- Ca8As5P (space group I-4): r²SCAN+rVV10 permittivity at 633 nm (ε1) 5.0, permittivity at 633 nm (ε2) 0.34
- Ir6TaHf (space group P4/mmm): r²SCAN permittivity at 633 nm (ε1) 13, permittivity at 633 nm (ε2) 20
- SnSc4O (space group C2/c): r²SCAN permittivity at 633 nm (ε1) 1.2, permittivity at 633 nm (ε2) 15
- RhBiAs (space group P21/c): r²SCAN permittivity at 633 nm (ε1) 19, permittivity at 633 nm (ε2) 26
- CoRuSe2 (space group P-4m2): r²SCAN+rVV10 permittivity at 633 nm (ε1) 3.4, permittivity at 633 nm (ε2) 16
- Sc2PdPt (space group Fm-3m): r²SCAN permittivity at 633 nm (ε1) -5.8, permittivity at 633 nm (ε2) 6.4
- Ta2WAu (space group Cmmm): r²SCAN permittivity at 633 nm (ε1) -2.2, permittivity at 633 nm (ε2) 24
- RhInSr2O6 (space group Fm-3m): r²SCAN permittivity at 633 nm (ε1) 3.3, permittivity at 633 nm (ε2) 2.6